LaMg2NbN4 (space group Pmn21), at 300 K
functional: r²SCAN
frequency below which heat is carried in 100 nm grains (50%): 73 cm-1
frequency below which heat is carried in 100 nm grains (90%): 270 cm-1

B19 TiAu (space group Pmma), at 600 K
functional: r²SCAN
cubic forces at classical thermal displacements percent of harmonic: 28
four phonon percent of heat carrying phonons scattering: 19
tunnelling percent of conductivity: 3

USrBa$_2$O$_6$ (space group P2$_1$/c), positive charge carriers (holes)
functional: r²SCAN + SOC
Seebeck coefficient at 900 K (doping 1e+18 per cm³): 836 μV/K
Seebeck coefficient at 900 K (doping 1e+19 per cm³): 638 μV/K
Seebeck coefficient at 900 K (doping 1e+20 per cm³): 439 μV/K
Seebeck coefficient at 900 K (doping 1e+21 per cm³): 241 μV/K

tetragonal spinel cobalt manganite
functional: r²SCAN+U
highest phonon frequency: 689 cm-1
highest longitudinal phonon frequency at gamma: 681 cm-1
mean phonon frequency: 363 cm-1
Debye temperature of the mean phonon frequency: 697 K
widest phonon gap: 0 cm-1
zero point energy: 67.5 meV/atom

Ag3In2GaSe6 (space group C2)
functional: r²SCAN+rVV10 and r²SCAN
remark: signs depend on the cell's orientation
piezoelectric stress coefficient (e14): 0.01 C/m²
piezoelectric stress coefficient (e16): -0.32 C/m²
piezoelectric stress coefficient (e21): -0.13 C/m²
piezoelectric stress coefficient (e22): 0.00 C/m²
piezoelectric stress coefficient (e23): 0.13 C/m²
piezoelectric stress coefficient (e25): 0.02 C/m²

Ni$_2$SrP$_2$ (space group I4/mmm)
functional: r²SCAN
rms displacement along one axis at 298 K (Sr): 0.091 Å
rms displacement along one axis at 298 K (Ni): 0.095 Å
rms displacement along one axis at 298 K (P): 0.091 Å

WCaON$_2$ (space group P1)
functional: r²SCAN
refractive indices for light polarised (at θ = 76° from z and φ = −92° from x): 2.817
refractive indices for light polarised (at θ = 27° from z and φ = 27° from x): 2.941
refractive indices for light polarised (at θ = 68° from z and φ = 172° from x): 3.127

parawollastonite (calcium metasilicate) (space group P2$_1$/c), at 300 K
functional: r²SCAN
lattice thermal conductivity within one 100 nm grain (a): 2.9 W/(m K)
lattice thermal conductivity within one 100 nm grain (b): 4.1 W/(m K)
lattice thermal conductivity within one 100 nm grain (c): 2.5 W/(m K)